Simulation summary

compound; symmetry; functional; result
cubic ScRhIrAl; F-43m; r2SCAN meta-GGA; "colour CIELAB (L*) 75; colour CIELAB (a*) 9; colour CIELAB (b*) 10; colour CIELAB (C*) 14"
monoclinic Cs2MgPu2Se6; C2/m; r²SCAN+rVV10 shifted to the HSE06 gap; "refractive index at 589 nm (along c) 2.32; refractive index at 589 nm (along b) 2.72; refractive index at 589 nm (perpendicular to the bc plane) 2.77"
monoclinic Cs3InO3; C2/m; r²SCAN + SOC; "valence spin splitting 0.00 meV; valence spin splitting coefficient α 0.00 eV Å; conduction spin splitting 0.00 meV; conduction spin splitting coefficient α 0.00 eV Å"
rhombohedral ordered Zr0.25Ti0.75Se2; R-3m; r²SCAN+rVV10; "field gradient Vzz (Zr) -3.36 ×10²¹ V/m²; field gradient's asymmetry (Zr) 0.00; quadrupole coupling size (Zr) 14.3 MHz; highest NQR line (Zr) 4.28 MHz; field gradient Vzz (Ti) -1.96 ×10²¹ V/m²; field gradient's asymmetry (Ti) 0.11"